Simulation summary

- gas-phase reaction SnF4(py) → SnF4 + pyridine, py: pyridine: r2SCAN-D4//PBE0-D3(BJ) (remark: not checked against measurements) bond dissociation enthalpy at 298 K 129.2 kJ mol⁻¹
- single gas-phase pair of neutral V and Pt atoms, collision: head-on, energy: CM frame, electronic state: lowest found: scalar-relativistic PBE0 (remark: not checked against measurements) apsis of the collision at 300 eV 0.855 Å, apsis of the collision at 1000 eV 0.640 Å, apsis of the collision at 3000 eV 0.4588 Å
- a-Al₂O₃ slab with 7.2 surface OH per nm², reaction W(CO)6 → W(CO)5* + CO, 1.11 nm² periodic slab model: rev-vdW-DF2//r2SCAN+rVV10 (remark: r2SCAN+rVV10 missed its lab check on barriers; one patch of a glass that a learned potential made; other bonds change too; the slab has a lower form) ΔE‡ relative to the separated reactants 0.69 eV
- a-In-Zn-O (cation ratio In:Zn = 2:1), In atom (with a share of the trapped electrons; neighbours O at 2.09, 2.20 and 2.33 Å; nearest metal In at 3.11 Å; 2.05 Å from the defect) at an O vacancy holding one H (charge -1; as H on metal; the missing O was bonded to 3 In; nearest metals In at 2.0 Å, In at 2.0 Å, In at 2.2 Å, In at 3.3 Å and In at 3.8 Å): LAK on r2SCAN geometries (remark: such values missed their lab check, which had only other elements; a learned potential made the glass; the structure isn't a minimum in HSE06; it may ionize in a larger cell; metals trap two of the electrons, and in HSE06 such forms are almost never as stable as charge +1; includes a lasting rearrangement of the glass) quadrupole coupling constant C_Q of ¹¹⁵In -360 MHz, quadrupolar asymmetry parameter η_Q 0.39
- YRu2Si2 (I4/mmm): RPBE (remark: not checked against measurements) λ_e-ph 0.283, transport electron-phonon coupling constant λ_tr along a 0.295, transport electron-phonon coupling constant λ_tr along c 0.298, Allen-Dynes logarithmic average phonon frequency 20.1 meV
- gas-phase dissociative ionization e⁻ + Si(iBu)Cl3 → SiCl3⁺ + iBu + 2 e⁻: PBE0-D3(BJ)//ωB97X-D3(BJ) (remark: not checked against measurements) 0 K thermochemical limit for the reaction 11.68 eV
- HfN (Fm-3m, cubic), Al randomly substituted for Hf, Hf-site fraction 12%, overall site fraction 5.8/100: r2SCAN on PBEsol geometries approximate relative contribution of hafnium to the PDOS at E_F 82 %, approximate relative contribution of nitrogen to the PDOS at E_F 17 %, approximate relative contribution of aluminum to the PDOS at E_F 1 %
- zinc-blende GaSb (F-43m), H on Sb's site, charge -2, H relaxed off the site, like an interstitial beside a vacancy: PBEsol (partly with r2SCAN force constants) + T-matrix (remark: not checked against measurements; the defect's scattering is probably a little low; a weak resonance can come from the cell's size; from a small supercell, whose images affect the defect strongly; the host's gap nearly or wholly closes in this functional; rough, as an atom is too loosely held to be harmonic) resonance frequency for phonon scattering 0.53 THz